Computed values

V2CaO4 in P1 | r²SCAN+U | mean Bader charge (Ca) 1.56 e | mean Bader charge (V) 1.92 e | mean Bader charge (O) -1.35 e
Al3Ca3N5 in P-1 | r2SCAN meta-GGA | mean Bader charge (Ca) 1.47 e | mean Bader charge (Al) 2.46 e | mean Bader charge (N) -2.36 e
LaCaON in Pbcm | r2SCAN meta-GGA | mean Bader charge (Ca) 1.51 e | mean Bader charge (La) 1.83 e | mean Bader charge (O) -1.50 e | mean Bader charge (N) -1.84 e
PdRh3Y4 in P4/mmm | r2SCAN meta-GGA | mean Bader charge (Y) 1.62 e | mean Bader charge (Rh) -1.67 e | mean Bader charge (Pd) -1.46 e
Ca6N3HCl2 in P-3m1 | r2SCAN meta-GGA | mean Bader charge (Ca) 1.43 e | mean Bader charge (N) -2.02 e | mean Bader charge (H) -0.81 e | mean Bader charge (Cl) -0.86 e
C9H8BrIOSe in P21 | r²SCAN+rVV10 | mean Bader charge (C) -0.03 e | mean Bader charge (H) 0.14 e | mean Bader charge (O) -1.19 e | mean Bader charge (Se) 0.36 e | mean Bader charge (I) 0.09 e | mean Bader charge (Br) -0.10 e
MgZrCo2 in P4/mmm | r2SCAN meta-GGA | mean Bader charge (Mg) 1.54 e | mean Bader charge (Zr) 1.31 e | mean Bader charge (Co) -1.43 e
PtIr4Rh5 in P4/mmm | r2SCAN meta-GGA | mean Bader charge (Rh) 0.13 e | mean Bader charge (Ir) -0.10 e | mean Bader charge (Pt) -0.24 e
TlScSe4 in P4/nbm | r²SCAN+rVV10 | mean Bader charge (Tl) 0.59 e | mean Bader charge (Sc) 1.76 e | mean Bader charge (Se) -0.59 e
C10H12ClNO3S in P-1 | r²SCAN+rVV10 | mean Bader charge (C) 0.14 e | mean Bader charge (H) 0.09 e | mean Bader charge (O) -1.33 e | mean Bader charge (N) -1.46 e | mean Bader charge (S) 3.18 e | mean Bader charge (Cl) -0.22 e
Ga2NaKBr8 in R-3 | r²SCAN+rVV10 | mean Bader charge (K) 0.90 e | mean Bader charge (Na) 0.88 e | mean Bader charge (Ga) 1.40 e | mean Bader charge (Br) -0.57 e
SnPuCsSe3 in P21/m | r²SCAN+rVV10 | mean Bader charge (Cs) 0.80 e | mean Bader charge (Pu) 1.73 e | mean Bader charge (Sn) 0.72 e | mean Bader charge (Se) -1.08 e
PtY3O in Cmcm | r2SCAN meta-GGA | mean Bader charge (Y) 1.50 e | mean Bader charge (Pt) -2.79 e | mean Bader charge (O) -1.56 e
Pt2VTi5 in P-4m2 | r2SCAN meta-GGA | mean Bader charge (Ti) 1.00 e | mean Bader charge (V) 0.39 e | mean Bader charge (Pt) -2.69 e
CuBiSe3 in C2/m | r²SCAN+rVV10 | mean Bader charge (Bi) 1.10 e | mean Bader charge (Cu) 0.50 e | mean Bader charge (Se) -0.54 e
Mg6Ca6Ba in Immm | r2SCAN meta-GGA | mean Bader charge (Ba) 0.92 e | mean Bader charge (Ca) 1.10 e | mean Bader charge (Mg) -1.24 e